First-principles data

formula	symmetry	case	theory	remark	result
diamond cubic Si	Fd-3m	vacancy of Si next to interstitial H, charge -1, spin 1, about C3v symmetry	r2SCAN on HSE06 geometries	the ground state is unsure	total spin population on the H atoms 0.09 electrons; total spin population on the Si atoms 1.91 electrons
α-cristobalite SiO2(101) with 4.9 single silanols per nm²	-	N atom (in C2H8NSi; bonded to H, C and Si; accepting an H bond from O, donating an H bond to O) of the adsorbed product of the step O-SiH2(NEt2)* → O-SiH2(NHEt)* + CH2=CH2 (earlier: SiH2(NEt2)2 binds at O-H and loses NEt2 as HNEt2), coverage 0.61 per nm²	HSE06 ΔSCF on r2SCAN+rVV10 geometries	its lab check passed, but had no case like this; the product may have lower forms	N 1s binding energy (referenced to the vacuum level of the adsorbate-free surface, calibrated to one measured line) 404.40 eV
am-Ga2O3	-	O atom (bonded to 3 Ga; to 4 Ga without the defect; 2.87 Å from the defect) at an O vacancy holding one H (charge -1; as H on metal; the missing O was bonded to 3 Ga; nearest metals Ga at 1.3 Å, Ga at 1.6 Å, Ga at 2.6 Å, Ga at 3.5 Å and Ga at 3.5 Å)	HSE06 on r2SCAN geometries	such values missed their lab check; a learned potential made the glass; metals trap two of the electrons, and in HSE06 such forms are almost never as stable as charge +1	C_Q(¹⁷O) 5.02 MHz
In-Ga-Zn oxide (amorphous, 1:1:4 metal atomic ratio)	-	Zn atom (bonded to 4 O at 1.90 to 2.06 Å) (the lower in coupling of 2 such), quenched sample no. 2, free of defects	r²SCAN	such values missed their lab check; a learned potential made the glass	zinc-67 quadrupolar coupling C_Q -25.1 MHz; quadrupolar asymmetry parameter ηQ 0.38
NbN	Fm-3m	in shear on (110) along [1-10], other stresses relaxed	PBEsol	not checked against measurements; in r2SCAN the structure is unstable, or nearly so, even before it's strained; earlier instabilities weren't tested	engineering shear strain at peak shear stress 17.5 %
unsupported (100) nanosheet comprising 6 cationic layers of orthorhombic Pca21-Hf0.5Zr0.5O2	-	polar axis c, Hf and Zr in alternate planes, 1×2 cell, bare, doped with 2 La for Hf and 1 O vacancy per 51 Å² cell, dopants in the middle layers	r2SCAN+rVV10	not checked against measurements; the doped film is only metastable	solution energy (hexagonal La2O3 consumed, monoclinic HfO2 formed) 0.898 eV per La
conversion of adsorbed C2H5 and adsorbed oxygen into adsorbed C2H4 and adsorbed OH on Mo(110)	-	-	rev-vdW-DF2	not checked against measurements	reaction energy at infinite separation of the adsorbed species 0.57 eV
OH-terminated m-HfO2(-111) (terminal OH: 2.3 nm⁻², bridging OH: 2.3 nm⁻²)	-	O atom (in C6H15O3Si; bonded to C and Si) of the adsorbed product of the step O-H* + Si(OEt)4 → O-Si(OEt)3* + EtOH, surface coverage 0.76 nm⁻²	HSE06 ΔSCF on r2SCAN+rVV10 geometries	not checked against measurements; the product may have lower forms	ΔBE(O 1s) vs. O bonded to C and Si in TEOS(g) -1.14 eV